Calculated properties

Formula	Symmetry	Method	Remark	Result
tetragonal Au1 Mg1 Zn2	I-4m2, No. 119	GGA-PBEsol	-	elastic stiffness constant C13 84.79 GPa; elastic stiffness constant C33 114.7 GPa; elastic stiffness constant C44 42.60 GPa; unscreened plasma energy averaged over polarisation directions 7.441 eV; ħω_p,ab 7.875 eV; intraband plasma frequency ωp (E ∥ c) 6.484 eV
tetragonal As1 S1 Sc1	P4/nmm, No. 129	LAK	doubtful: it includes the strain energy of another functional's geometry	ΔHf -1.41 eV atom⁻¹